First-principles data

DFT (r2SCAN) predicts that the (111) surface of L12 Ni3Sn (space group Pm-3m) (ending in Ni3Sn over Ni3Sn) has a workfunction of 4.74 eV.
DFT (r2SCAN) predicts that the (101) TiAl₂ surface (space group No. 141) (top layer Al, then Al, Al and Ti) has a workfunction of 4.20 eV.
r2SCAN+rVV10 gives the (100) La₆SbP₂Se₃ surface (space group No. 12) (top layer La, then SbSe) a workfunction of 3.09 eV.
DFT (r2SCAN) predicts that the (001) Sc₈RhPd₂ surface (space group No. 12) (top layer Sc, then ScPd) has a workfunction of 3.44 eV.
DFT (r2SCAN) gives the (001) Pr₂Ni₅B₄ surface (space group No. 12) (top layer half a layer of Ni, then Pr) a workfunction of 2.63 eV.
DFT (r2SCAN) gives the (101̄1) Ba₂MnIr₃O₁₂ surface (space group No. 166) (top layer 3 O, then MnIr₂) a workfunction of 5.24 eV.
DFT (r2SCAN) gives the (001) Mo₈P₅ surface (space group No. 6) (top layer P, then Mo) a workfunction of 5.10 eV.
r2SCAN+rVV10 gives the (100) Bi₂AsS₂ surface (space group No. 12) (top layer S, then Bi and As) a workfunction of 5.49 eV.